DFT results

DFT-HSE06 predicts that a neutral Pd-on-Sc antisite in ScPdP (Pnma) (24-atom cell) has a computed electronic gap between occupied and empty levels of 0.000 eV. DFT-r2SCAN gives a neutral Ca-site vacancy in CaCuSn (P31m) (27-atom cell) an average outward breathing displacement of the defect's nearest neighbours of -0.034 Å and a maximum atomic displacement in the host lattice of 0.131 Å. DFT-r2SCAN predicts that substitutional Fe on the Cu site in Cu2CdSnTe4 (I-42m) (1 in 8) has a M_tot per cell of 3.074 μB and a largest single-site spin moment (m_max) of 3.015 μB. EV93 predicts that the Zr3NbAl2C2 (11-20) surface (P3m1) (8.1 Å film) has a DOS near EF (about ±0.2 eV) of 0.623 states/eV per atom. TASK predicts that MnPt2O6 (P-31m) has a directionally averaged hole effective mass (harmonic mean) of 2.325 m₀ and a largest single-site spin moment (m_max) of 3.283 μB. DFT-r2SCAN gives the Au2Ag (100) surface (Cmcm) (10.2 Å film) a surface energy of 1.04 J m⁻². HSEsol gives Cd substituting for Mn in Zr2TiMnS6 (R3) (1 in 4) (remark: doubtful) a M_tot per cell of 9.008 μB and a largest single-site spin moment (m_max) of 4.295 μB. HSE12 gives Ta8V8Fe5Co3 (P422) a volume of 13.9 Å³/atom. DFT-r2SCAN gives a neutral In-on-Pt antisite (8-fold site) in BaPt4In6 (P-6m2) (33-atom cell) a DOS near EF (about ±0.4 eV) of 0.337 states/eV per atom. PBEsol+DMFT predicts that a (010) thin film of Co2Ni3As2 (about 11 Å thick (on the ordered crystal's own axes), with Mn for the outermost Co) has a largest local d moment surviving at long times in the paramagnet of 3.588 μB and a largest instantaneous d-electron local moment of 3.723 μB. PET-OMat-S (machine-learned potential) predicts that CoAsO4 (Imma) has a volume of 10.8 Å³/atom. DFT-PBEsol gives CsKAgSb (Ama2) a lattice parameter a of 6.473 Å, a unit-cell parameter b of 8.334 Å and a c of 10.99 Å. MVS predicts that a neutral La-site vacancy (13-fold site) in La4Ni3Sb8 (P-4m2) (30-atom cell) has a DOS near EF (about ±0.4 eV) of 0.555 states/eV per atom. DFT-HSE06 predicts that a neutral Cu-site vacancy (next to 2 Cu and 8 Zn) in MgCu3Zn9 (P-1) (26-atom cell) has a DOS near EF (about ±0.4 eV) of 0.210 states/eV per atom. DFT-r2SCAN gives VPdS2 (P-6m2) a computed bandgap of 0.00 eV. vdW-DF3-opt2 predicts that a neutral Ta-on-Co antisite (next to 2 Co, 2 Ir, 6 Ru and 2 Ta) in TaRu3IrCo3 (P-4m2) (32-atom cell) has a DOS near EF (about ±0.4 eV) of 1.161 states/eV per atom.